First-principles data

monoclinic Pt5Se4 (001) on a cubic Li2Te (110) substrate / r2SCAN+rVV10 with HSE06 band edges (remark: this method failed a lab check: a barrier's change between two metals on one substrate) / electron barrier height: 2.02 eV / hole barrier height: 0.898 eV
face-centered cubic Au (100) on a tetragonal AcOBr (001) substrate / r2SCAN+rVV10 with HSE06 band edges (remark: this method failed a lab check: a barrier's change between two metals on one substrate) / electron barrier height: 2.14 eV / hole barrier height: 3.04 eV
hexagonal Ru (0001) on a cubic SiC2N4 (111) substrate / r2SCAN+rVV10 with HSE06 band edges (remark: this method failed a lab check: a barrier's change between two metals on one substrate) / electron barrier height: 2.63 eV / hole barrier height: 2.93 eV
hexagonal NbN (10-12) on a defect chalcopyrite ZnIn2Se4 (001) substrate, coincidence cell 4 / r2SCAN+rVV10 with HSE06 band edges (remark: this method failed a lab check: a barrier's change between two metals on one substrate) / electron barrier height: 0.604 eV / hole barrier height: 1.21 eV
cubic ZrRu (111) on a rhombohedral KErS2 (0001) substrate / r2SCAN+rVV10 with HSE06 band edges (remark: this method failed a lab check: a barrier's change between two metals on one substrate; 4f levels left out) / electron barrier height: 2.89 eV / hole barrier height: 0.312 eV
Rh (001) coating on CeO2 (110) / r2SCAN+rVV10 with HSE06 band edges / electron barrier height: 1.04 eV
Fe3Si/ZnTe (110) interface / r2SCAN with HSE06 band edges (remark: this method failed a lab check: a barrier's change between two contacts on one III–V crystal; this method failed a lab check: a barrier's change between two nitrides or other such compounds on Si or Ge) / electron barrier height: 1.22 eV / hole barrier height: 0.741 eV
C49 ZrSi2 (010) on an orthorhombic FeP2 (101) substrate / r2SCAN+rVV10 with HSE06 band edges (remark: this method failed a lab check: a barrier's change between two metals on one substrate) / electron barrier height: 0.874 eV / hole barrier height: 0.740 eV
P6/mmm TaB2(10-12) on Cmcm YBO3(100) / r2SCAN+rVV10 with HSE06 band edges (remark: this method failed a lab check: a barrier's change between two metals on one substrate) / electron barrier height: 2.28 eV / hole barrier height: 4.84 eV
ZrGe/Si (110) interface / r2SCAN with HSE06 band edges / electron barrier height: 0.453 eV / hole barrier height: 0.666 eV
face-centered cubic Au (111) on a cubic Ba2MgWO6 (111) substrate / r2SCAN+rVV10 with HSE06 band edges (remark: this method failed a lab check: a barrier's change between two metals on one substrate) / electron barrier height: 2.69 eV / hole barrier height: 1.60 eV
Pt(111) on HfO2(100) (polar orthorhombic hafnia structure) / r2SCAN+rVV10 with HSE06 band edges / electron barrier height: 2.53 eV; vs experimental value: Pt on HfO2: Schottky barrier for electrons = 3.3 eV (film, from band gap minus valence band offset, XPS)
cubic TiN (100) on a rhombohedral RbHoSe2 (10-14) substrate, coincidence cell 2 / r2SCAN+rVV10 with HSE06 band edges (remark: this method failed a lab check: a barrier's change between two metals on one substrate; 4f levels left out) / electron barrier height: 0.669 eV / hole barrier height: 1.89 eV
cubic ScSb (100) on an orthorhombic Na2PtO2 (010) substrate / r2SCAN+rVV10 with HSE06 band edges (remark: this method failed a lab check: a barrier's change between two metals on one substrate) / electron barrier height: 1.36 eV / hole barrier height: 1.82 eV
B1 HoS (100) on a chalcopyrite CuAlTe2 (103) substrate, coincidence cell 2 / r2SCAN+rVV10 with HSE06 band edges (remark: this method failed a lab check: a barrier's change between two metals on one substrate; 4f levels left out) / electron barrier height: 1.34 eV / hole barrier height: 0.768 eV
cubic SrTl (100) on a monoclinic Sc2Si2O7 (110) substrate / r2SCAN+rVV10 with HSE06 band edges (remark: this method failed a lab check: a barrier's change between two metals on one substrate) / electron barrier height: 0.649 eV / hole barrier height: 5.74 eV
P-3m1 Sb2Te(0001) on Fm-3m MgSe(100) / r2SCAN+rVV10 with HSE06 band edges (remark: this method failed a lab check: a barrier's change between two metals on one substrate) / electron barrier height: 1.55 eV / hole barrier height: 0.986 eV
P-3m1 SiTe2(10-10) on P-1 HfZrO4(101) [baddeleyite (-101)], fit 2 / r2SCAN+rVV10 with HSE06 band edges (remark: this method failed a lab check: a barrier's change between two metals on one substrate) / electron barrier height: 2.46 eV / hole barrier height: 2.91 eV
cubic FeRh (110) on a cubic Xe (110) substrate / r2SCAN+rVV10 with HSE06 band edges (remark: this method failed a lab check: a barrier's change between two metals on one substrate) / electron barrier height: 2.97 eV / hole barrier height: 4.00 eV
cubic TiN (100) on a β-BeO2H2 (011) substrate / r2SCAN+rVV10 with HSE06 band edges (remark: this method failed a lab check: a barrier's change between two metals on one substrate) / electron barrier height: 1.12 eV / hole barrier height: 6.48 eV
P42/mnm TaO2(100) on Fddd RuGa2(010) / r2SCAN+rVV10 with HSE06 band edges (remark: this method failed a lab check: a barrier's change between two metals on one substrate) / electron barrier height: 0.791 eV / hole barrier height: -0.202 eV
Cu (111) coating on KCl (110) / r2SCAN+rVV10 with HSE06 band edges / electron barrier height: 2.70 eV
tetragonal CuMnAs (001) on a trigonal Si3N4 (10-10) substrate / r2SCAN+rVV10 with HSE06 band edges (remark: this method failed a lab check: a barrier's change between two metals on one substrate) / electron barrier height: 4.39 eV / hole barrier height: 1.76 eV
TiN(001) on HfO2(110) (polar orthorhombic hafnia structure) / r2SCAN+rVV10 with HSE06 band edges / electron barrier height: 1.99 eV; vs experimental value: TiN on HfO2 (monoclinic): Schottky barrier for electrons = 2 eV (film, XPS and XAS)